At the RPBE level, a 6-atom Pd cluster on bare tetragonal W2N(001), of the β-Mo2N type (unreacted with the surface) (remark: the same calculation in r2SCAN+rVV10 missed its lab check; the surface is metastable, as it has a lower form; the flat form isn't level) shows an energy of the heaped or upright form less the flat-lying form of 1.19 eV.

According to ωB97M-V//ωB97X-D3(BJ), the gas-phase dissociative ionization e⁻ + GeHF3 → GeF3 + H⁺ + 2 e⁻ (remark: not checked against measurements) has a thermochemical threshold energy at 0 K of 17.02 eV.

At the LDA level, charge-compensated Y-doped tetragonal ZrO2 (P42/nmc) with Y on 6.25% of cation sites and vacancies on 1.56% of O sites (clamped to the polar phase's (001) plane at +2% biaxial strain, in its own lowest orientation, one quasi-random Zr30Y2O63 cell) (remark: not checked against measurements; the tetragonal cell is distorted, and is tetragonal only on average) shows a calculated band gap (counting any defect levels) of 3.91 eV.

At the r2SCAN level, a Zn atom (bonded to 4 O; 3.85 Å from the defect) at an O vacancy (charge 0; the missing O was bonded to 1 In, 1 Ga and 1 Zn; nearest metals Ga at 1.4 Å, In at 1.8 Å, Zn at 2.4 Å, Zn at 3.2 Å and Zn at 3.3 Å) in amorphous multicomponent oxide with In, Ga and Zn cations in a mole ratio of 1:1:2 (remark: such values missed their lab check; a learned potential made the glass) shows a quadrupole coupling C_Q of ⁶⁷Zn of -13.3 MHz and a field-gradient asymmetry η of 0.50.

At the HSE06 on r2SCAN geometries level, a Zn atom (bonded to 4 O; 3.61 Å from the defect) at an O vacancy holding one H (charge -1; as H on metal; the missing O was bonded to 1 In, 1 Ga and 1 Zn; nearest metals In at 1.8 Å, Zn at 1.9 Å, Ga at 2.1 Å, In at 2.7 Å and In at 3.5 Å) in amorphous InGaZnO4 (a-InGaZnO4) (remark: such values missed their lab check; a learned potential made the glass; it may ionize in a larger cell; metals trap two of the electrons, and in HSE06 such forms are almost never as stable as charge +1) shows a quadrupole coupling C_Q of ⁶⁷Zn of 20.5 MHz.

According to CCSD(T)-corrected RPA+rSE//r2SCAN+rVV10, AlCl3 adsorbed on amorphous SiO2 with 2.1 OSiMe3 and 2.1 OH per nm² (coverage 0.69 per nm², intact) (remark: not checked against measurements; distant slab atoms move, so it may depend on the cell's size; one small patch, and a learned potential made the glass; counts from the monomer, though the vapour can be largely dimers; the surface is metastable, as it has a lower form) has an adsorption energy (negative if bound) of -1.68 eV.

According to HSE06, H on O's site in rutile TiO2 [P42/mnm] has a distance from the H atom to its nearest neighbour, Ti (charge +1) of 2.07 Å, a displacement of the H atom from the lattice site (charge +1) of 0.01 Å, a distance from the H atom to its nearest neighbour, Ti (charge 0) of 1.97 Å and a displacement of the H atom from the lattice site (charge 0) of 0.06 Å.

At the r2SCAN-D4//ωB97X-D3(BJ) level, the Cl⁻ + Si(SiCl3)⁺ (rearranged) ion-pair channel of gas-phase Si(SiCl3)Cl under electron impact (remark: not checked against measurements) shows a thermochemical threshold energy at 0 K of 8.03 eV.

According to ωB97M-V/C-PCM//B3LYP-D4 with no outer waters and a literature proton hydration energy, the aqueous equilibrium [Ce(H2O)9]⁴⁺ ⇌ [Ce(OH)(H2O)7]³⁺ + H2O + H⁺ (remark: the same calculation in ωB97M-V/SMD missed its lab check) has a pKa at 25 °C of -21.1.

At the r2SCAN + T-matrix and Boltzmann transport level, W at an interstitial site (W_i) in zinc-blende gallium monoarsenide [F-43m, no. 216] (neutral) (remark: this method missed its lab check) shows a lattice thermal conductivity at 300 K (1e17 defects/cm³) of 42.4 W/(m K), a lattice thermal conductivity at 300 K (1e18 defects/cm³) of 41.3 W/(m K), a lattice thermal conductivity at 300 K (1e19 defects/cm³) of 34.1 W/(m K), a lattice thermal conductivity at 300 K (1e20 defects/cm³) of 17.6 W/(m K) and a lattice thermal conductivity at 300 K (1e21 defects/cm³) of 6.47 W/(m K).

According to RPBE//rev-vdW-DF2, MoBr3(ads) → MoBr2(ads) + Br(ads) on the Mo(111) surface (remark: this method puts whole depositions too far uphill) has a reaction energy (each species adsorbed separately) of -0.46 eV.

At the DD-r2SCAN level, a Pd-on-Al substitution (Pd_Al) in α-aluminium oxide (in its lowest form at each charge) (remark: not checked against measurements) shows a relaxation volume (charge 0) of 7.2 Å³.

According to ωB97X-D3(BJ), the gas-phase protolysis Ni(tmeda)Cl2 + CH3OH → Ni(tmeda)(CH3O)Cl + HCl (tmeda: tetramethylethylenediamine) has a Ni-Cl distance (reacting bond in the first reactant) of 2.21 Å, a Ni-Cl Mayer bond order (reacting bond in the first reactant) of 0.83, a Hirshfeld charge on the Ni in the first reactant of 0.28 e, a H-O distance (reacting bond in the second reactant) of 0.96 Å and a H-O Mayer bond order (reacting bond in the second reactant) of 0.98.

At the B3LYP-D4/C-PCM with 12 explicit outer waters level, aqueous [In(H3SiO4)2(H2O)4]⁺ (octahedral, singlet, ligand bound by 2 O, protonated at O ×6; ligand, in any protonation state: silicate) shows a mean bond length from In to the ligand's O of 2.101 Å, a mean bond length from In to water of 2.257 Å, a number of hydrogen bonds donated to the outer waters of 10 and a number of hydrogen bonds accepted from the outer waters of 5.

At the r2SCAN level, boron at the coincidence-lattice interface between Ru(0001) and the Ta-terminated (0001) face of WC-type TaN (one solute atom per 1.01 nm², matched at 16:13 surface cells, rotated by 13.9°, TaN strained by 2.2% and 2.2%) (remark: not checked against measurements; an idealized interface, with no sites tried inside the TaN; the host has moments that may be an artifact; the conductor would break within itself first) shows a free-surface segregation energy from an interstitial site in bulk Ru (negative if bound) (solute on the Ru fracture surface) of -1.21 eV.

According to B2GP-PLYP-D3(BJ)//ωB97X-D3(BJ), the gas-phase dissociative ionization e⁻ + SiH3Et → SiH2Et⁺ + H + 2 e⁻ (remark: not checked against measurements) has a thermochemical threshold energy at 0 K of 10.90 eV.

At the r2SCAN+rVV10 level, wurtzite GaN with Ca on 8.33% of the cation sites and Ti on 8.33% of the cation sites (stress-free, one quasi-random Ga40Ca4Ti4N48 cell) (remark: not checked against measurements) shows a static permittivity perpendicular to c (at fixed strain) of 10.69 and a static permittivity along c (at fixed strain) of 13.01.

According to r2SCAN on HSE06 geometries, As on Si's site next to Pt on Si's site in diamond cubic Si [Fd-3m] (charge -1, spin 1, about C3v symmetry, nucleus: Pt with 3 Si at 2.31 Å and 1 As at 2.42 Å, part of the defect and with the most spin) (remark: transition-metal guests' couplings missed their lab check; the ground state is unsure; sensitive to the k-mesh; the orbital term is left out, and may be large; in a test radical the isotropic part was over 25% off the all-electron value) has an axial ¹⁹⁵Pt hyperfine coupling b (A∥ = a + 2b) of -132 MHz.

At the transition-state theory on r2SCAN+rVV10 level, the reaction HfCp(NMe2)3 → C11H22HfN3* + H* (by C-H scission; HfCp(NMe2)3 = (cyclopentadienyl)tris(dimethylamido)hafnium) at a full inhibitor layer of hexanethiol (bound by HexSH → C6H13S* + ½ H2; 6.1 per nm²), less one molecule per cell, on bare W(110) (1.48 nm² cell, gas at 10 Pa) (remark: not checked against measurements; from a constrained structure, not a true saddle; the final products' energy is unknown; the inhibitors move aside, over an unknown barrier; the reference layer relaxed to a lower form; with estimated vibrations) shows a log10 of the net rate per site in s⁻¹, ignoring competing reactions (150 °C) of -63.8, a log10 of the net rate per site in s⁻¹, ignoring competing reactions (250 °C) of -53.0 and a log10 of the net rate per site in s⁻¹, ignoring competing reactions (350 °C) of -45.6.

At the HSE06-D3(BJ)//r2SCAN+rVV10 level, an inhibitor layer of (dimethylamino)trimethylsilane (bound by SiMe3(NMe2) + H* → SiC3H9* + C2H7N) on hydroxylated m-ZrO2(-111) surface (4.5 bridging OH/nm²) (1.33 nm² cell) (remark: r2SCAN+rVV10 missed its lab check on layers' densities and losses) shows a saturation coverage (until sites run out or further molecules gain over 0.5 eV less than the first) of 3.0 molecules per nm².

According to scalar-relativistic ωB97M-V, an isolated pair of neutral Ba and Pt atoms (lowest electronic state found, relative to the separate atoms) (remark: not checked against measurements) has an interaction energy (0.4 Å apart) of 9086.4 eV, an interaction energy (0.45 Å apart) of 6349.5 eV, an interaction energy (0.5 Å apart) of 4591.7 eV, an interaction energy (0.6 Å apart) of 2549.8 eV, an interaction energy (0.7 Å apart) of 1468.6 eV and an interaction energy (0.8 Å apart) of 883.3 eV.

At the r2SCAN+rVV10 level, a free-standing (010) film of 6 cation layers cut from polar orthorhombic (Pca21) Hf0.5Zr0.5O2 (polar axis c, Hf and Zr in alternate planes, with 2 HF taken up on each face per 27 Å² cell) (remark: not checked against measurements) shows a spacing between cation layers 1 and 2 (counted from the surface, mean of both faces) of 2.313 Å, a spacing between cation layers 2 and 3 (counted from the surface, mean of both faces) of 2.697 Å and a spacing between cation layers 3 and 4 (counted from the surface, mean of both faces) of 2.337 Å.

At the PBEsol on r2SCAN geometries level, an extra Al atom in amorphous Al2O3 (mean over cells' lowest sites) (remark: not checked against measurements; a learned potential made the glass; this method may prefer other sites; a charge between them is left out, as it didn't stay on the guest) shows a transition level above valence band (+3/+1) of 2.66 eV.

At the PBEsol level, wurtzite AlN with 33.3% Gd on the cation sublattice ((0001) film at -3% biaxial strain, one quasi-random Al32Gd16N48 cell, single domain) (remark: the same calculation in r2SCAN+rVV10 missed its lab check) shows a piezoelectric constant d33,f of a clamped film (along its normal) of 3.99 pm/V.

According to RPBE ΔSCF on r2SCAN+rVV10 geometries, an F atom (bonded to 2 Al of the surface; one of 2 alike) of reacted XeF2 (split into Xe (with no bond to the surface) and 2 × F (on Al)) on bare, unpassivated (110) NiAl (coverage 1.08 per nm²) (remark: its lab check passed, but had no case like this; other products may be lower) has a core-level F 1s binding energy (from the Fermi level, calibrated to one measured line) of 684.88 eV.

At the HSE06 level, Rh at an interstitial site (Rh_i) in m-hafnium dioxide (net spin 0 μB at charge +1 and 1 μB at charge 0) (remark: one charge is never the lowest (negative U); a lower electronic state was found; such values missed their lab check) shows a relaxation energy (charge +1, from the geometry of charge 0) of 1.70 eV, a Huang Rhys factor (charge +1, from the geometry of charge 0) of 67, an effective phonon energy (charge +1, along the +1/0 configuration coordinate) of 22 meV, a relaxation energy (charge 0, from the geometry of charge +1) of 1.43 eV, a Huang Rhys factor (charge 0, from the geometry of charge +1) of 58 and an effective phonon energy (charge 0, along the +1/0 configuration coordinate) of 21 meV.

At the PBE0-D3(BJ) level, the gas-phase reaction Ga(allyl) → Ga + allyl shows a shortest Ga-C distance to the leaving ligand in the reactant of 2.324 Å, a longest Ga-C distance to the leaving ligand in the reactant of 2.351 Å, a total Wiberg-Mayer bond order to the leaving ligand of 1.24, a Bader charge on the leaving ligand in the reactant of -0.51 e and an electronic dissociation energy to unrelaxed fragments of 254 kJ/mol.

At the HSE06 + Boltzmann transport with a constant mean free path level, Y3Pt2Ga9 [Immm, no. 71] (r2SCAN structure, axes a < b < c) (remark: the same calculation in r2SCAN missed its lab check; so anisotropic that a polycrystal's value can lie far from the mean) shows an apparent carrier density from the size of the mean Hall coefficient at 295 K of 3.21 ×10²² cm⁻³ and a Hall mobility at 295 K per nm of mean free path of 0.951 cm²/(V s).

According to binary-encounter-Bethe (BEB) theory on Hartree-Fock orbitals with an ωB97M-V threshold, gaseous Ti(NH2)3 (name: triamidotitanium) (remark: not checked against measurements; Hartree-Fock's electronic state may differ from DFT's; may be too high, from the shift of the highest orbital) has a peak total electron-impact ionization cross section of 13.4 Å² and an electron energy at the peak of the ionization cross section of 71 eV.

According to ωB97X-D3(BJ), gaseous Rh(CNMe)⁻ (singlet, anion of: (methyl isocyanide)rhodium) has a Rh-C distance (center to ligand) of 1.719 Å.

According to rev-vdW-DF2, RuO4* on CO-precovered Ru(0001), 7.9 CO nm⁻² (1.02 nm² cell) (remark: a bond is so stretched that an adsorbate may be little more than its pieces; an adsorbed state may be short-lived; it may split as it lands; a ligand has nearly left the adsorbed molecule) has a shortest bond from adsorbate Ru to surface Ru of 2.48 Å, a shortest bond from adsorbate O to surface Ru of 1.98 Å and a longest Ru-O bond length within the adsorbate of 2.35 Å.

At the HSE06-D3(BJ)//r2SCAN+rVV10 level, the reaction H(g) + H* → H2(g) (abstraction by a radical) at a surface In atom on H-terminated InN(0001) (H on three top atoms in four, 1.30 nm² cell) (remark: not checked against measurements) shows a reaction energy (from the separated reactants to the separated products) of -2.01 eV, a reaction energy (from the separated reactants to the adsorbed products, before desorption) of -2.19 eV and a desorption energy of the gaseous product of 0.18 eV.